Simulation summary

crystal	symmetry	case	method	remark	result
slab model of the tetragonal HfO₂ (110) surface (P42/nmc, free-standing, 5 cation layers)	-	pristine surface, fixed symmetry, indexed using lattice parameters 3.6, 3.6 and 5.2 Å	r²SCAN+rVV10	not checked against measurements; keeps its phase only while its symmetry is held	γ_surf (mean of both faces) 2.37 J m-2; ΔE vs. bulk monoclinic (P21/c) 897.9 meV per cation; relative energy (vs. this slab's lowest-energy structure found) 244 meV per cation; size of the vacuum-level shift from one face to the other 0.00 eV
slab model of the tetragonal ZrO₂ (100) surface (P42/nmc, free-standing, 7 cation layers)	-	3.6 x 3.6 x 5.2 Å reference cell for hkl, uncovered surfaces	PBEsol on r²SCAN+rVV10 geometries	not checked against measurements	γ_surf (mean of both faces) 1.39 J m-2; ΔE vs. bulk monoclinic (P21/c) 541.9 meV per cation; parent-crystal ΔE vs. bulk monoclinic (P21/c) 78.7 meV per cation; size of the vacuum-level shift from one face to the other 0.01 eV
a free-standing (101) film of 4 cation layers cut from tetragonal (P42/nmc) Hf0.5Zr0.5O2	-	indexed on a 3.6 × 3.6 × 5.2 Å cell, Hf and Zr in alternate planes, bare	r²SCAN+rVV10	not checked against measurements	γ_surf (mean of both faces) 1.50 J m-2; ΔE vs. bulk monoclinic (P21/c) 623.7 meV per cation; parent-crystal ΔE vs. bulk monoclinic (P21/c) 94.9 meV per cation; size of the vacuum-level shift from one face to the other 0.03 eV
a free-standing (11-20) film of 10 cation layers cut from wurtzite (P63mc) ZnO	-	in-plane lattice relaxed, with areas as cut, bare	PBEsol on r²SCAN+rVV10 geometries	not checked against measurements	γ_surf (mean of both faces) 1.04 J m-2; energy referenced to the bulk hexagonal wurtzite (P63mc) crystal 188.9 meV per cation; size of the vacuum-level shift from one face to the other 0.00 eV
HfSi (hafnium monosilicide)	No. 62	(210) surface plane, outer planes as cut: Hf2/Hf2/Si2/Si2 at depths of 0.0/0.5/0.7/2.4 Å, axes: 6.9 × 3.8 × 5.2 Å	RPBE//rev-vdW-DF2	not checked against measurements	γ_surf (at mid-range chemical potentials) 2.62 J m-2
MoSi2	I4/mmm	(101) surface, outer planes as cut: Si/Mo/Si/Si at depths of 0.0/1.0/2.0/3.0 Å, axes: 3.2 × 3.2 × 7.9 Å	optB88-vdW//rev-vdW-DF2	not checked against measurements	γ_surf 2.19 J m-2
CoSi (cobalt monosilicide)	No. 198	(110) surface plane, outer planes as cut: Co/CoSi/Si/Si at depths of 0.0/0.7/1.2/1.6 Å	RPBE//rev-vdW-DF2	not checked against measurements	γ_surf 2.27 J m-2
freestanding MgO thin film with (210) surfaces and 19 cation layers derived from the Fm-3m rocksalt structure	-	clean surface	PBEsol on r²SCAN+rVV10 geometries	not checked against measurements	γ_surf (mean of both faces) 1.75 J m-2; energy relative to the bulk rock salt (Fm-3m) phase 225.0 meV per cation; size of the vacuum-level shift from one face to the other 0.00 eV